With r2SCAN+rVV10, we obtain for monolayer ZrS3 on Ti(10-11) (remark: the sheet didn't stay whole) a unrelaxed work of separation of 6.76 J/m², a spacing of 1.45 Å, a work function of the contact of 4.07 eV and a change of vacuum level on adding the sheet of 0.640 eV. Calculations on monolayer MoS2 on Sc(0001) with r2SCAN+rVV10 (remark: the sheet didn't stay whole) yield a unrelaxed work of separation of 2.43 J/m², a spacing of 2.11 Å, a work function of the contact of 3.70 eV and a change of vacuum level on adding the sheet of 1.13 eV. Calculations on graphite/single-layer PtTe₂ with r2SCAN+rVV10 yield a unrelaxed work of separation of 0.297 J/m², a spacing of 3.63 Å, a work function of the contact of 4.12 eV and a change of vacuum level on adding the sheet of 0.341 eV. Calculations on MoSi₂ (110)/single-layer phosphorene with r2SCAN+rVV10 yield a unrelaxed work of separation of 1.67 J/m², a spacing of 2.48 Å, a work function of the contact of 4.09 eV and a change of vacuum level on adding the sheet of 0.476 eV. Calculations on TiN (110)/single-layer TiS₃ with r2SCAN+rVV10 (remark: the sheet didn't stay whole) yield a unrelaxed work of separation of 2.83 J/m², a spacing of 2.38 Å, a work function of the contact of 3.07 eV and a change of vacuum level on adding the sheet of 1.94 eV. Calculations on ZrSiSe/single-layer MoTe₂ with r2SCAN+rVV10 yield a unrelaxed work of separation of 0.301 J/m², a spacing of 3.58 Å, a work function of the contact of 4.88 eV and a change of vacuum level on adding the sheet of -0.0260 eV. Calculations on In (001)/single-layer ZrSe₂ with r2SCAN+rVV10 yield a unrelaxed work of separation of 0.495 J/m², a spacing of 3.01 Å, a work function of the contact of 4.08 eV and a change of vacuum level on adding the sheet of 1.01 eV. With r2SCAN+rVV10, we obtain for Au (111)/single-layer BiOCl a unrelaxed work of separation of 0.376 J/m², a spacing of 3.05 Å, a work function of the contact of 5.26 eV and a change of vacuum level on adding the sheet of -0.476 eV. Calculations on monolayer TiS3 on Nb(100) with r2SCAN+rVV10 (remark: the sheet didn't stay whole) yield a unrelaxed work of separation of 6.92 J/m², a spacing of 1.36 Å, a work function of the contact of 3.60 eV and a change of vacuum level on adding the sheet of 1.18 eV. Calculations on RuO₂ (110)/single-layer PtTe₂ with r2SCAN+rVV10 yield a unrelaxed work of separation of 0.769 J/m², a spacing of 1.97 Å, a work function of the contact of 5.48 eV and a change of vacuum level on adding the sheet of -0.821 eV. Calculations on monolayer HfSe2 on AuIn2(111) with r2SCAN+rVV10 yield a unrelaxed work of separation of 0.453 J/m², a spacing of 2.75 Å, a work function of the contact of 4.18 eV and a change of vacuum level on adding the sheet of 0.736 eV. With r2SCAN+rVV10, we obtain for PtTe₂/single-layer GeS a unrelaxed work of separation of 0.333 J/m², a spacing of 3.20 Å, a work function of the contact of 4.39 eV and a change of vacuum level on adding the sheet of -0.0213 eV. With r2SCAN+rVV10, we obtain for VS₂/single-layer antimonene a unrelaxed work of separation of 0.308 J/m², a spacing of 3.23 Å, a work function of the contact of 5.67 eV and a change of vacuum level on adding the sheet of -0.808 eV. Calculations on Ru (0001)/single-layer WSe₂ with r2SCAN+rVV10 yield a unrelaxed work of separation of 1.29 J/m², a spacing of 2.45 Å, a work function of the contact of 5.08 eV and a change of vacuum level on adding the sheet of -0.785 eV. Calculations on PdBi₂/single-layer WSSe (S side down) with r2SCAN+rVV10 yield a unrelaxed work of separation of 0.352 J/m², a spacing of 3.44 Å, a work function of the contact of 3.82 eV and a change of vacuum level on adding the sheet of -0.187 eV. Calculations on ZrTe₂/single-layer SnS with r2SCAN+rVV10 yield a unrelaxed work of separation of 0.315 J/m², a spacing of 3.32 Å, a work function of the contact of 5.02 eV and a change of vacuum level on adding the sheet of -0.223 eV. With r2SCAN+rVV10, we obtain for V (110)/single-layer GaSe (remark: the sheet didn't stay whole) a unrelaxed work of separation of 3.64 J/m², a spacing of 2.02 Å, a work function of the contact of 5.06 eV and a change of vacuum level on adding the sheet of -0.194 eV. Calculations on Y (0001)/single-layer PtSe₂ with r2SCAN+rVV10 (remark: the sheet didn't stay whole) yield a unrelaxed work of separation of 2.99 J/m², a spacing of 1.90 Å, a work function of the contact of 3.32 eV and a change of vacuum level on adding the sheet of 1.53 eV. With r2SCAN+rVV10, we obtain for Td-WTe₂/single-layer WS₂ a unrelaxed work of separation of 0.268 J/m², a spacing of 3.45 Å, a work function of the contact of 4.61 eV and a change of vacuum level on adding the sheet of 0.0790 eV. Calculations on In (101)/single-layer α-In₂Se₃ (tetrahedral In down) with r2SCAN+rVV10 yield a unrelaxed work of separation of 0.333 J/m², a spacing of 3.29 Å, a work function of the contact of 3.96 eV and a change of vacuum level on adding the sheet of 1.56 eV. Calculations on monolayer BiOCl on PdTe2 with r2SCAN+rVV10 yield a unrelaxed work of separation of 0.219 J/m², a spacing of 3.38 Å, a work function of the contact of 4.79 eV and a change of vacuum level on adding the sheet of -0.0353 eV. Calculations on Ti (101̄1)/single-layer PtSe₂ with r2SCAN+rVV10 (remark: the sheet didn't stay whole) yield a unrelaxed work of separation of 5.70 J/m², a spacing of 1.47 Å, a work function of the contact of 4.24 eV and a change of vacuum level on adding the sheet of 0.904 eV. Calculations on monolayer WSe2 on TiS2 with r2SCAN+rVV10 yield a unrelaxed work of separation of 0.301 J/m², a spacing of 3.33 Å, a work function of the contact of 5.93 eV and a change of vacuum level on adding the sheet of -0.569 eV. Calculations on AuIn₂ (111)/single-layer WSSe (S side down) with r2SCAN+rVV10 yield a unrelaxed work of separation of 0.446 J/m², a spacing of 2.78 Å, a work function of the contact of 4.21 eV and a change of vacuum level on adding the sheet of -0.430 eV. With r2SCAN+rVV10, we obtain for Ru (112̄0)/single-layer MoS₂ (remark: the sheet didn't stay whole) a unrelaxed work of separation of 2.23 J/m², a spacing of 1.94 Å, a work function of the contact of 4.45 eV and a change of vacuum level on adding the sheet of 0.612 eV. With r2SCAN+rVV10, we obtain for monolayer Bi2Te3 on ZrSiTe a unrelaxed work of separation of 0.301 J/m², a spacing of 3.35 Å, a work function of the contact of 4.89 eV and a change of vacuum level on adding the sheet of 0.00540 eV. With r2SCAN+rVV10, we obtain for monolayer MoTe2 on Nb(110) a unrelaxed work of separation of 1.53 J/m², a spacing of 2.61 Å, a work function of the contact of 4.67 eV and a change of vacuum level on adding the sheet of -0.408 eV. Calculations on WSi₂ (110)/single-layer HfSe₂ with r2SCAN+rVV10 yield a unrelaxed work of separation of 0.760 J/m², a spacing of 2.80 Å, a work function of the contact of 4.28 eV and a change of vacuum level on adding the sheet of 0.554 eV. With r2SCAN+rVV10, we obtain for RhTe₂/single-layer WSSe (S side down) a unrelaxed work of separation of 0.304 J/m², a spacing of 3.36 Å, a work function of the contact of 5.20 eV and a change of vacuum level on adding the sheet of -0.985 eV. With r2SCAN+rVV10, we obtain for monolayer HfS2 on Ti2CCl2 a unrelaxed work of separation of 0.240 J/m², a spacing of 3.31 Å, a work function of the contact of 4.64 eV and a change of vacuum level on adding the sheet of 0.502 eV. Calculations on monolayer ZrS2 on Ru(10-10) with r2SCAN+rVV10 (remark: the sheet didn't stay whole) yield a unrelaxed work of separation of 2.48 J/m², a spacing of 1.60 Å, a work function of the contact of 4.84 eV and a change of vacuum level on adding the sheet of 0.493 eV. With r2SCAN+rVV10, we obtain for monolayer MoSe2 on TiN(100) a unrelaxed work of separation of 0.874 J/m², a spacing of 2.89 Å, a work function of the contact of 2.81 eV and a change of vacuum level on adding the sheet of 1.23 eV.